## dissociation of adsorbed HCHO into adsorbed HCO and H on O-precovered Mo(110) (10.7 O atoms per nm²), A = 1.12 nm²
harmonic transition-state theory on r2SCAN+rVV10//rev-vdW-DF2 results
remark: the same calculation in rev-vdW-DF2 missed its lab check on clean surfaces' barriers; the layer rearranges into a lower form than its reference; the layer has a lower arrangement that the search missed
lg(k$_{rev}$/s⁻¹) at 300 °C, site-normalised, unit coverages: 3.2

## the aqueous oxidation of the Ga-N bond of GaCl2(H2O)-NH2 (a cluster model of GaN) by Br2, 3 further explicit waters, etchant at 1 mol/L, multistep oxidation
LC-ωPBE-D3(BJ)/SMD//B3LYP-D4 results
remark: this method missed its lab check; no saddle was found, so a constrained structure stands in for it; includes the metal's uptake of water; the metal may hold too few waters
activation free energy from the separated reactants to the first transition state (N–Br bond formation) at 25 °C: 88.6 kJ/mol